Formula & Space group & Theory & ε$_{1}$ at 633 nm & ε″(633 nm) \\
\hline
IrPd2In4 & I4/mmm & r2SCAN & 0.00 & 9.6 \\